According to r²SCAN, a Ga atom (bonded to 4 O and 1 H; to 4 O without the defect; 1.74 Å from the defect) at an O vacancy with two H 2.7 and 4.2 Å away (charge +2; as one H on metal and a hydroxyl; the missing O was bonded to 3 Ga; the metals nearest to the vacant site are Ga at 2.0 Å, Ga at 2.1 Å, Ga at 2.4 Å, Ga at 2.8 Å and Ga at 3.4 Å) in amorphous Ga-Zn-O with Ga:Zn = 5:1 (remark: such values missed their lab check; a learned potential made the glass; the sign means little, as η is near 1) has a quadrupole coupling C_Q of ⁷¹Ga of -17.6 MHz and a field-gradient asymmetry η of 0.90.
At the HISS level, C on O's site in monoclinic ZrO2 (space group P21/c) (on the O site with 3 Zr neighbours at a mean 2.09 Å, net spin 1 μB at charge +5 and 0 μB at charge +4, in a metastable form at charge +4) (remark: it has rearranged away from the named sites; one charge is never the lowest (negative U)) shows a mass-weighted displacement ΔQ between the charge states (+5/+4) of 3.34 amu^½ Å and a largest displacement of an atom between the charge states (+5/+4) of 0.35 Å.
At the transition-state theory on ωB97M-V//r2SCAN+rVV10 level, the ligand transfer F* + SiCl4 → Cl* + SiFCl3, which hands Cl to a top Al atom (originally bonded to 2 O and 2 F; already with 1 Cl in place of as many F) on fluorine-passivated α-Al₂O₃(0001) with 10.2 fluorine atoms per nm² (1.37 nm² surface cell) (remark: r2SCAN+rVV10 missed its lab check on barriers; a lower path may exist; the products lie above the transition state; the starting surface has a lower form) shows a log10 of the rate of crossing the barrier in s⁻¹ (from the gas at 1 Torr, per free site, 150 °C) of -15.6, a log10 of the rate of crossing the barrier in s⁻¹ (from the gas at 1 Torr, per free site, 250 °C) of -12.4, a log10 of the rate of crossing the barrier in s⁻¹ (from the gas at 1 Torr, per free site, 350 °C) of -10.3, a log10 of the rate constant of crossing the barrier in s⁻¹ (from the adsorbed state, 150 °C) of -8.6, a log10 of the rate constant of crossing the barrier in s⁻¹ (from the adsorbed state, 250 °C) of -4.8 and a log10 of the rate constant of crossing the barrier in s⁻¹ (from the adsorbed state, 350 °C) of -2.2.
At the r²SCAN level, an O atom (bonded to 2 In and 1 Ga; 2.96 Å from the defect) at an O vacancy (charge +2; the missing O was bonded to 3 In and 1 Ga; nearest metals In at 2.4 Å, In at 2.5 Å, Ga at 2.7 Å, In at 2.7 Å and Ga at 3.2 Å) in amorphous In-Ga oxide (In:Ga = 1:1) (remark: such values missed their lab check; a learned potential made the glass; the structure isn't a minimum in HSE06) shows a quadrupole coupling C_Q of ¹⁷O of 5.08 MHz and a field-gradient asymmetry η of 0.78.